Calculated properties

| crystal | space group | theory | result |
|---|---|---|---|
| C$_{25}$H$_{25}$BrO$_{5}$ | P1, #1 | r2SCAN+rVV10 | electron effective mass for density of states calculations 13 mₑ; effective density of states in the conduction band at 300 K 1.2e+21 cm^-3; CB1–CB2 separation 0.29 eV; hole mass 23 mₑ; effective hole mass for density of states calculations 13 mₑ; 300 K effective density of valence-band states N$_{V}$ 1.1e+21 cm^-3 |
| Rb$_{3}$Pa$_{2}$PuO$_{9}$ | P$\bar{3}$m1, #164 | r2SCAN | electron effective mass for density of states calculations 12 mₑ; effective density of states in the conduction band at 300 K 9.8e+20 cm^-3; energy offset of the next same-spin conduction band 0.42 eV; spin splitting between the conduction band edges 0.94 eV; hole mass 15 mₑ; effective hole mass for density of states calculations 12 mₑ |